DFT results

With Boltzmann equation in r2SCAN, with Sc's mass set to 127.6, we obtain for Sc4GeTe4 (space group C2/m) (temperature: 300, mass of: Sc, mass: 127.6) (remark: without scattering by electrons) a b-axis lattice thermal conductivity at 300 K (BTE, r2SCAN) with the atomic mass of one element changed of 4.97 W/m-K and a c-axis lattice thermal conductivity at 300 K from the Boltzmann transport equation in r2SCAN with the atomic mass of one element altered of 2.97 W/m-K.

Calculations on tetragonal GdAgTe2 (space group No. 113) (temperature: 300, grain: 20, mass of: Ag, mass: 197.0) with Boltzmann equation in r2SCAN, with Ag's mass set to 197 (remark: without scattering by spins) yield a b-axis lattice thermal conductivity at 300 K (BTE, r2SCAN) with the atomic mass of one element changed of 0.78 W/m-K, a c-axis lattice thermal conductivity at 300 K from the Boltzmann transport equation in r2SCAN with the atomic mass of one element altered of 0.72 W/m-K and an average lattice thermal conductivity at 300 K for a grain size of 20 nm (BTE, r2SCAN, atomic mass of one element modified) of 0.46 W/m-K.

Calculations on rhombohedral HgIn4As4Se (space group No. 160) (temperature: 300, grain: 20, mass of: Hg, mass: 114.8) with Boltzmann equation in r2SCAN+rVV10, with Hg's mass set to 114.8 (remark: without scattering by electrons) yield a b-axis lattice thermal conductivity at 300 K (BTE, r2SCAN) with the atomic mass of one element changed of 3.75 W/m-K, a c-axis lattice thermal conductivity at 300 K from the Boltzmann transport equation in r2SCAN with the atomic mass of one element altered of 1.63 W/m-K and an average lattice thermal conductivity at 300 K for a grain size of 20 nm (BTE, r2SCAN, atomic mass of one element modified) of 1.39 W/m-K.

With Boltzmann equation in r2SCAN, with C's mass set to 3, we obtain for Y2CTe (space group R-3m) (temperature: 300, mass of: C, mass: 3.0) (remark: without scattering by electrons; metallic, and in good metals electrons carry most of the heat; the lattice part leaves out scattering by electrons, so may be too high) a b-axis lattice thermal conductivity at 300 K (BTE, r2SCAN) with the atomic mass of one element changed of 7.40 W/m-K and a c-axis lattice thermal conductivity at 300 K from the Boltzmann transport equation in r2SCAN with the atomic mass of one element altered of 9.35 W/m-K.

Calculations on rhombohedral Y2SiTe (space group No. 166) (temperature: 300, mass of: Si, mass: 73.0) with Boltzmann equation in r2SCAN, with Si's mass set to 73 (remark: without scattering by electrons; metallic, and in good metals electrons carry most of the heat; the lattice part leaves out scattering by electrons, so may be too high) yield a b-axis lattice thermal conductivity at 300 K (BTE, r2SCAN) with the atomic mass of one element changed of 13.02 W/m-K and a c-axis lattice thermal conductivity at 300 K from the Boltzmann transport equation in r2SCAN with the atomic mass of one element altered of 13.19 W/m-K.